Calculated properties

When germanium on a lattice site adjacent to the carbon interstitial in diamond cubic Si [No. 227] (charge +1, Cs symmetry, local vibrational mode: the 2nd highest of 2) is calculated with r²SCAN, the fractional contribution of the defect's carbon atom to the kinetic energy of the mode is 0.79, the mode KE fraction on one Si (1.84 Å from defect C) is 0.09, the mode KE fraction on one Si (1.77 Å from defect C) is 0.07, the mode KE fraction on one Si (1.85 Å from defect C) is 0.06 and the displacement angle θ relative to ⟨111⟩ (defect C) is 6 degrees. We ran r²SCAN on silicon replacing hafnium adjacent to the nitrogen interstitial in m-HfO₂ (charge +1, C1 symmetry, local vibrational mode: the 4th highest of 4, mainly a stretch of O-Si) and found that its fractional contribution to the kinetic energy of the mode from one oxygen atom located 1.65 Å from the defect silicon is 0.51, its fractional contribution of the defect's silicon atom to the kinetic energy of the mode is 0.28, its fractional contribution to the kinetic energy of the mode from one oxygen atom located 1.62 Å from the defect silicon is 0.02 and its fractional contribution to the kinetic energy of the mode from one oxygen atom located 1.64 Å from the defect silicon is 0.02. We ran r²SCAN on aluminum replacing silicon adjacent to boron replacing silicon in 4H-SiC [No. 186] (4H polytype, charge 0, Cs symmetry, local vibrational mode: the 3rd highest of 3, mostly of atoms other than the defect's B, in a phonon gap) (remark: the structure may be metastable in r2SCAN) and found that its mode KE fraction on one C (1.61 Å from defect B) is 0.53, its fraction of the mode's kinetic energy on a nearby Si atom (larger contribution of 2 such atoms) is 0.09, its mode KE fraction on one C (1.68 Å from defect B) is 0.07, its normalised kinetic energy distribution (KED) weight of the Si atom contributing less to the mode out of 2 nearby is 0.07 and its mode KE fraction on one C (1.66 Å from defect B) is 0.05. When hafnium replacing aluminum adjacent to the hydrogen interstitial in sapphire (Al₂O₃) (charge 0, C3 symmetry, local vibrational mode: the highest of 2, mainly a stretch of Hf-H) is calculated with r²SCAN, the fractional contribution of the defect's hydrogen atom to the kinetic energy of the mode is 0.99 and the angle of the mode eigenvector to the crystallographic c axis at the defect's hydrogen atom is 0 degrees. When aluminum replacing gallium adjacent to the fluorine interstitial in α-GaN (charge +1, Cs symmetry, local vibrational mode: the 5th highest of 7, in a phonon gap) is calculated with r²SCAN, the fractional contribution to the kinetic energy of the mode from one nitrogen atom located 1.53 Å from the defect fluorine is 0.27, the mode KE fraction on one nearby N is 0.23, the fractional contribution of the defect's aluminum atom to the kinetic energy of the mode is 0.19 and the fractional contribution of the defect's fluorine atom to the kinetic energy of the mode is 0.14. When nitrogen replacing oxygen adjacent to a vacancy on the indium sublattice in cubic In₂O₃ (charge +4, C1 symmetry, local vibrational mode: the 3rd highest of 6 found about its light atoms, mainly a stretch of O-N) is calculated with r²SCAN (remark: further local modes may be missing), the fractional contribution to the kinetic energy of the mode from one oxygen atom located 1.30 Å from the defect nitrogen is 0.41, the fractional contribution to the kinetic energy of the mode from one oxygen atom located 1.24 Å from the defect nitrogen is 0.24, the fractional contribution to the kinetic energy of the mode from one oxygen atom located 1.23 Å from the defect nitrogen is 0.24 and the fractional contribution of the defect's nitrogen atom to the kinetic energy of the mode is 0.12. When Ti on Si's site next to interstitial H in β-Si3N4 [P63/m] (charge -1, Cs symmetry, local vibrational mode: the 3rd highest of 8) is calculated with r²SCAN, the fractional contribution of the defect's hydrogen atom to the kinetic energy of the mode is 0.93, the fractional contribution to the kinetic energy of the mode from one nitrogen atom located 2.12 Å from the defect hydrogen is 0.04 and the angle of the mode eigenvector to the crystallographic c axis at the defect's hydrogen atom is 89 degrees. We ran r²SCAN on aluminum replacing gallium adjacent to a native oxygen interstitial in InGaZnO₄ (indium gallium zinc oxide) [No. 10] (Ga and Zn ordered in rows, charge +2, C1 symmetry, local vibrational mode: the 3rd highest of 5, an asymmetric O-O-O stretch) and found that its fractional contribution of the defect's oxygen atom to the kinetic energy of the mode is 0.51, its fractional contribution to the kinetic energy of the mode from one oxygen atom located 1.48 Å from the defect oxygen is 0.21 and its fractional contribution to the kinetic energy of the mode from one oxygen atom located 1.44 Å from the defect oxygen is 0.20.